DFT (r2SCAN) run on CaNiGe3 [I4mm] finished: net magnetic moment μ = 0.00 μB/atom